DFT (r2SCAN) gives an O atom (bonded to 4 In at 2.16 to 2.23 Å) (the higher in coupling of 2 such) in In-Ga-Zn oxide (amorphous, 10:1:1 metal atomic ratio) (pristine structure from quench run 2) (remark: such values missed their lab check; a learned potential made the glass) a ¹⁷O NMR quadrupolar coupling parameter C_Q of 1.62 MHz and an asymmetry parameter of the nuclear quadrupole interaction of 0.59.
DFT (r2SCAN) gives an O atom (bonded to 2 In and 2 Zn; 3.10 Å from the defect) at an O vacancy holding one H (charge +1; as H on metal; the missing O was bonded to 1 In, 1 Ga and 1 Zn; nearest metals In at 2.1 Å, Zn at 2.4 Å, Ga at 3.3 Å, In at 3.5 Å and Zn at 3.7 Å) in amorphous InGaZnO4 with a low mass density of 5.24 g cm⁻³ (remark: such values missed their lab check; a learned potential made the glass; includes a lasting rearrangement of the glass) a ¹⁷O NMR quadrupolar coupling parameter C_Q of -2.33 MHz and an asymmetry parameter of the nuclear quadrupole interaction of 0.56.
r²SCAN with semicore states predicts that an O atom (bonded to 4 In at 2.14 to 2.32 Å) in amorphous In2O3 (defect-free, quenched sample 3) (remark: such values missed their lab check; a learned potential made the glass) has a ¹⁷O NMR quadrupolar coupling parameter C_Q of -1.98 MHz.